With r2SCAN+rVV10, we obtain for a Si dangling bond (backed by three Si, a centre of the Pb family) near the interface of SiO2 on Si(001) (model 2) (1.2 Å into the Si from interface 2, total charge 0, reaction: Si-H + HF → Si-F + H2) (remark: one path at one site in one model; not checked against measurements) a forward activation energy of 1.57 eV.
With r²SCAN, we obtain for near-interface regular oxygen atom, a-SiO₂ on a-InGaZnO₄, model no. 2 (5.7 Å into the amorphous SiO2 from interface 1, total charge +1, reaction: O-H → H on another O, sought towards the channel's middle) (remark: one path at one site in one model; may include a change elsewhere in the stack; not checked against measurements) a forward activation energy of 1.03 eV, an activation energy of the reverse reaction of 1.18 eV and an energy of reaction (final minus initial state) of -0.15 eV.